Crystal & Space group & Method & Result \\
\hline
Ba2Ca2Sb2O & I4/mmm, No. 139 & r2SCAN+rVV10 & C11 87.3 GPa; C12 34.8 GPa; C13 21.4 GPa; C33 80.0 GPa; C44 21.3 GPa; C66 55.2 GPa \\
Nb2WSi6 & C222, No. 21 & r2SCAN & calculated E_g 0.00 eV \\
Sr3CaMg4 & P4/mmm & r2SCAN & wavelength of the reflectance dip 680 nm; reflectance at the local minimum of the reflection spectrum 53 % \\
NbW5 & Cmmm, No. 65 & r2SCAN & E_form -0.04 eV atom⁻¹ \\
Ca2Pt3CuAl4 & P-4m2, No. 115 & r2SCAN & mean atoms-in-molecules (AIM) charge on Ca 1.44 e; mean atoms-in-molecules (AIM) charge on Pt -3.00 e; mean atoms-in-molecules (AIM) charge on Cu -0.93 e; mean atoms-in-molecules (AIM) charge on Al 1.76 e \\
MgIr4Al3 & P4/mmm & r2SCAN & density of states at the Fermi level with spin-orbit coupling 0.14 per eV per atom; cohesive energy per atom with spin-orbit coupling (SOC) 5.68 eV atom⁻¹ \\
Ba2GdFeO6 & Fm-3m, No. 225 & r2SCAN+U & mean atoms-in-molecules (AIM) charge on Ba 1.58 e; mean atoms-in-molecules (AIM) charge on Gd 2.08 e; mean atoms-in-molecules (AIM) charge on Fe 2.02 e; mean atoms-in-molecules (AIM) charge on O -1.21 e \\
Pb2O(OH)I & C2/m, No. 12 & r2SCAN shifted to the HSE06 gap with spin–orbit coupling & index of refraction along b at a wavelength of 589 nm 2.10; index of refraction at 589 nm for light polarized perpendicular to the ab-plane 2.40; RI at 589 nm (along a) 2.52 \\
Am5V2O12 & C2/m, No. 12 & r2SCAN+U & shortest V–O distance 1.88 Å; shortest Am–O distance 2.29 Å \\
Gd2Fe17N3 & R-3m, No. 166 & r2SCAN & mean Bader atomic volume of gadolinium 16.2 Å³; mean Bader atomic volume of iron 12.6 Å³; mean Bader atomic volume of nitrogen 10.1 Å³ \\
Ba3Au2Sn3 & Cmcm, No. 63 & r2SCAN & atomic volume 33.7 Å³ per atom \\
C14H20O4 & P-1 & r2SCAN+rVV10 & shear modulus 7.7 GPa; Young's modulus 20.0 GPa; lateral contraction ratio ν 0.30; mass density 1.49 g/cc; bulk modulus B 16.5 GPa; A^U 2.6 \\
Ca2(BO3)(OH)·H2O & P1, No. 1 & r2SCAN shifted to the HSE06 gap & principal refractive index at 589 nm (axis inclined 41° to c) 1.58; n (λ = 589 nm, E at 6° to b) 1.63; refractive index n at 41° from [100] (λ = 589 nm) 1.63 \\
Ca2Ir3Ge & R-3m & r2SCAN & width of the photon-energy range with hyperbolic dispersion 0.00 eV; average imaginary part of the interband relative permittivity (800–2500 nm) 53 \\
Au2CuGe & P4/mmm & r2SCAN & shortest Au–Au bond length 2.72 Å; shortest Au–Cu distance 2.76 Å; shortest Au–Ge distance 2.81 Å \\
Ca2Pt6AsP & Pmmn, No. 59 & r2SCAN & Re ε_r at 633 nm wavelength -2.2; absorptive part ε_2 of the complex permittivity for 633 nm light 15 \\